Q: What does PET-OMat-S (machine-learned potential) give for PtCoSi₂ [Pmn2₁]?
A: The formation energy is -0.59 eV atom⁻¹.